Simulation summary

Compound; Symmetry; Case; Theory; Remark; Result
the reaction H2* → 2 H* on Ru(0001) precovered with 2.9 CH2CHCH2 per nm²; -; 1.02 nm² cell; optB88-vdW//rev-vdW-DF2; the same calculation in rev-vdW-DF2 missed its lab check on clean surfaces' barriers; "activation barrier from the adsorbed reactant 0.03 eV; reverse activation barrier from the separately adsorbed products 0.69 eV; energy of the transition state relative to the gas-phase reactant -0.31 eV; energy of the transition state less that on the clean surface, both relative to the gas 0.08 eV"
the gas-phase protolysis RhF6 + (CH3)3CNH2 → Rh((CH3)3CNH)F5 + HF; -; -; PW6B95-D3(BJ)//ωB97X-D3(BJ); the same calculation in ωB97M-V missed its lab check on activation energies; activation enthalpy at 298 K (from separated reactants, quartet path) -87.0 kJ/mol
clean Si(001)-2×1; -; band of the Ge-Si stretch of SiH bonded to two Cl and Ge (one mode per cell) at the reacting site after the step SiH2Cl2(g) → SiHCl2* + H* (at neighbouring atoms of two dimers in one row (bare Ge and bare Ge)), 2.4 nm² cell; rev-vdW-DF2; the product may have lower forms; mean length of the stretching bonds 2.375 Å
Ge(100)-(2×1):H with one H per dimer atom; -; etch step (*Ge)2(*GeH)Ge• + CH3Cl(g) → (*Ge)2(*GeH)GeCl + CH3(g) (the dangling bond taking Cl from CH3Cl), 1.28 nm² cell; r2SCAN+rVV10; "this method missed its lab check on barriers; semilocal DFT tends to lower or remove radicals' barriers"; "activation barrier (from the adsorbed state) 0.46 eV; transition-state energy (relative to the separated reactants) 0.21 eV; reverse barrier (from the adsorbed products) 0.40 eV; overall barrier (largest rise from any state to a later one, desorption included) 0.46 eV"
α-cristobalite SiO2(101) with 4.9 single silanols per nm²; -; "band of the bend of CH bonded to two C and Hf (mixed with the C-C stretch of CH bonded to two C and Hf; the highest in wavenumber of 5 such; 4 modes per cell) at the reacting site after the step O-Hf(C5H5)2Cl* + H2O → O-Hf(C5H5)2(OH)* + HCl (earlier: HfCp2Cl2 binds at O-H and loses Cl as HCl), 1.6 nm² cell"; GGA-PBEsol; "such values missed their lab check in r2SCAN+rVV10; another conformer than in r2SCAN+rVV10; the product may have lower forms"; harmonic wavenumber (intensity-weighted mean) 1432 cm-1
HF-dosed clean amorphous InGaZnO4, 1.7 HF/nm²; -; recoil ejection of F from the surface, kick along the outward normal to the F atom, which has 1 F-Ga bond to the surface and lies 0.36 Å below the highest atom, 1.16 nm² cell at 0 K; r2SCAN molecular dynamics; "not checked against measurements; a learned potential made the glass; from the kinematics of one elastic head-on hit from behind, so not a sputtering threshold"; "minimum He ion energy to give the threshold recoil 11.0 eV; minimum Ne ion energy to give the threshold recoil 6.34 eV; minimum Ar ion energy to give the threshold recoil 7.25 eV; minimum Kr ion energy to give the threshold recoil 10.5 eV; minimum Xe ion energy to give the threshold recoil 14.3 eV; minimum electron energy to give the threshold recoil 52.1 keV"
process CF3CHFCF3(g) + e⁻ → CF3CHFCF2(g) + F⁺(g) + 2e⁻; -; parent molecule: 1,1,1,2,3,3,3-heptafluoropropane; CCSD(T)//ωB97X-D3(BJ); -; thermochemical threshold energy at 0 K 22.64 eV
a-Si2N2O with surface densities of 1.7 NH2, 3.4 OH and 3.4 NH per nm²; -; recoil ejection of Si(NH2) from the surface, kick along the outward normal to the group Si(NH2) as a whole, which has 2 Si-O and 1 Si-N bonds to the surface and whose Si lies 2.33 Å below the highest atom, 1.18 nm² cell at 0 K; PBEsol on r2SCAN geometries; "not checked against measurements; a learned potential made the glass"; frozen-atom removal energy (to take neutral Si(NH2) far away with every atom frozen) 14.28 eV
HfZrO4; Pc; La on Zr's site next to Y on Hf's site, polar orthorhombic phase, Hf and Zr in alternate (001) planes, charge 0; r²SCAN; such values missed their lab check; "initial-state O 1s binding-energy shift from the perfect crystal (one atom 4.0 Å from the defect's centre, the higher in value of 2 sorts there) -0.20 eV; initial-state O 1s binding-energy shift from the perfect crystal (one atom 4.1 Å from the defect's centre) -0.16 eV; initial-state O 1s binding-energy shift from the perfect crystal (one atom 4.6 Å from the defect's centre) 2.84 eV; initial-state O 1s binding-energy shift from the perfect crystal (one atom 6.9 Å from the defect's centre) 0.28 eV"
bilayer of MoSiGeN4 (N-Ge-N-Mo-N-Si-N from the bottom) on MoSiGeN4 (N-Si-N-Mo-N-Ge-N from the bottom) in AbBcBbA CbBaBbC stacking; -; sites lettered from the bottom, anions in capitals; optB86b-vdW; not checked against measurements; "energy relative to AbBcBbA BaAcAaB stacking 30.74 meV per unit cell; interlayer spacing between the facing atomic planes 2.964 Å; interlayer shear mode of rigid layers 11.0 cm-1; interlayer breathing mode of rigid layers 27.9 cm-1"
rutile GeO2 (P42/mnm) with Sb at 6.25% of the Ge positions and a dopant density of 2.2 × 10²¹ /cm³; -; periodic array of neutral dopants, at the undoped r2SCAN lattice, no spin-orbit coupling; TASK on r2SCAN geometries; not checked against measurements; number of free electrons per dopant 1
amorphous HfO2 slab, bare before O was replaced by 2 Br at 2.5 per nm²; -; recoil ejection of HfBr from the surface, kick along the outward normal to the group HfBr as a whole with ligands that it shared with its neighbours, which has 3 Hf-O, 3 Hf-Br and 1 Br-Hf bonds to the surface and whose Hf lies 1.62 Å below the highest atom, 1.19 nm² cell at 0 K, one trajectory after a recoil of 20.29 eV; r2SCAN molecular dynamics; a learned potential made the glass; "gain in potential energy (at 14.57 fs) 2.05 eV; gain in potential energy (at 29.11 fs) 4.75 eV; gain in potential energy (at 44.16 fs) 6.79 eV; gain in potential energy (at 62.25 fs) 7.68 eV; gain in potential energy (at 80.79 fs) 8.74 eV; gain in potential energy (at 104.98 fs) 9.47 eV"